Simulation summary

* Nb2Ni9Al in P4/mmm: DFT-r2SCAN bulk modulus 219 GPa
* Zr4MnPd3 in P4/mmm: DFT-r2SCAN log moment slope with log volume 1.35, hydrostatic bulk modulus 123 GPa